Ca5Sb2As2(100) surface (space group Cmce) (As-terminated, with 2 Ca beneath) was studied in r2SCAN+rVV10, where its out-of-plane displacement of outer arsenic atoms (positive away from the slab centre) equals -0.10 Å.
Pt6Ca2B(110) surface (space group Fm-3m) (terminated by 2 Pt, with Ca2Pt2B beneath) was studied in DFT (r2SCAN), where its out-of-plane displacement of outer platinum atoms (positive away from the slab centre) equals -0.26 Å.